DFT results

crystal; space group; theory; remark; ΔEf [eV per atom]
Sr₂Cu₂CoO₂S₂; I4/mmm; r2SCAN; doubtful: the run may have ended in a false, metastable or unconverged electronic or spin state; -1.55
V₃C₂Si; P6₃/mmc; PET-MAD-S 1.6 (machine-learned potential); -; -0.61